According to r²SCAN, Li2TiO3 (lithium metatitanate) (Cmmm) (in the Li2ZrO3 lattice) has a calculated lowest direct band-gap energy E_dir of 2.551 eV.